Formula & System & Functional & Remark & Result \\
\hline
near-interfacial C_i defect in the SiO₂-on-4H-SiC(11-20) structure & 4.7 Å into the amorphous SiO2 from interface 1, bonded to 2 O + 1 Si at charge +2, bonded to 1 O + 2 Si at charge -2 & HSE06 hybrid DFT & one site in one model & net spin magnetic moment in charge state -1 1 Bohr magnetons; shortest bond length of the C atom, to O, charge state -1 1.355 angstrom; intrinsic atomic orbital (IAO) partial charge of C in charge state -1 -0.47 e; largest Hirshfeld atomic magnetic moment, on C, in charge state -1 0.58 Bohr magnetons \\
interstitial hydrogen near the interface between SiO₂ and Si(111) & 9.0 Å into the Si from interface 2, bonded to 2 Si at charge +1, bonded to 1 Si at charge -1 & HSE06 hybrid DFT & one site in one model & net spin magnetic moment in charge state -1 0.00 Bohr magnetons; shortest bond length of the H atom, to Si, charge state -1 1.699 angstrom; intrinsic atomic orbital (IAO) partial charge of H in charge state -1 -0.25 e \\